First-principles data

| compound | space group | method | result |
|---|---|---|---|
| chalcopyrite As2MgSn | I-42d, No. 122 | r2SCAN+rVV10 | mean atomic volume 27.3 Å3/atom |
| (010) Bi2Cl7Li surface | P-1, No. 2 | r2SCAN+rVV10 | specific surface energy 0.15 J/m^2 |
| HfMoSi | Pnma, No. 62 | r2SCAN meta-GGA | mean atomic volume 16.4 Å3/atom |
| (001) Ba2OTe surface | P4/nmm, No. 129 | r2SCAN meta-GGA | ionisation energy 4.09 eV |
| Ag2BGaO4 | I-4, No. 82 | AFQMC on cohesion (against r2SCAN) | AFQMC correction to E_coh -0.02 eV/atom |
| NaSr3RuO6 | R-3c | r2SCAN meta-GGA | E_form -2.43 eV/atom |
| Cu3Ti2 | I4/mmm, No. 139 | PBEsol+DMFT at 600 K with a fixed double counting, paramagnetic | paramagnetic DMFT band gap 0.0 eV; DMFT quasiparticle mass enhancement m*/m_b 1.36; DMFT Sommerfeld coefficient per mole of formula units 19.3 mJ/(mol K²); largest single-axis instantaneous local moment from dynamical mean-field theory 1.70 μ_B; maximum single-axis long-lived local moment of the paramagnetic phase from DMFT 0.39 μ_B |
| (101) CoInMn2 surface | Imm2, No. 44 | r2SCAN meta-GGA | specific surface energy 1.45 J/m^2 |
| CaMo2O4 | I41/amd, No. 141 | r2SCAN+U | E_form -2.35 eV/atom |
| gray As | - | r2SCAN+rVV10 | net magnetic moment μ 0.00 μB per atom |
| B4CrTh | Pbam, No. 55 | r2SCAN+DMFT at 600 K with a fixed double counting, paramagnetic | paramagnetic DMFT band gap 0.0 eV; largest single-axis instantaneous local moment from dynamical mean-field theory 1.90 μ_B; maximum single-axis long-lived local moment of the paramagnetic phase from DMFT 0.50 μ_B |
| Cl6Cs2CuMn | I4/mmm, No. 139 | r2SCAN meta-GGA | density ρ 3.78 g/cm³; energy relative to the most stable decomposition products 6 meV atom⁻¹; E_coh 3.31 eV/atom |
| As2MgNiO6 | P1, No. 1 | r2SCAN+U | density ρ 4.49 g/cm³; energy relative to the most stable decomposition products 46 meV atom⁻¹ |
| HfMgN2 | I41/amd, No. 141 | r2SCANh | mean atomic volume 11.1 Å3/atom |
| BiGeSe | C2/m, No. 12 | r2SCAN+rVV10 | density ρ 6.73 g/cm³; energy relative to the most stable decomposition products 163 meV atom⁻¹; E_coh 3.18 eV/atom |
| weberite-type Na2O7Te2 | - | r2SCAN0 | mean atomic volume 12.1 Å3/atom |